We ran rev-vdW-DF2 on the reaction SiH3N(CH3)2* → N(CH3)2* + SiH3* on Si-terminated CoSi2(111) precovered with 3.4 (EtCp) per nm² (A = 1.49 nm²) (remark: the layer has a lower arrangement that the search missed) and found that its TS N···Si distance (bond cleavage) is 1.98 Å, its modulus of the imaginary harmonic frequency of the transition structure on a rigid slab is 191 cm⁻¹, its Bader charge on the adsorbate in the transition state (net) is -0.31 e and its ZPE correction to the forward barrier is 0.04 eV.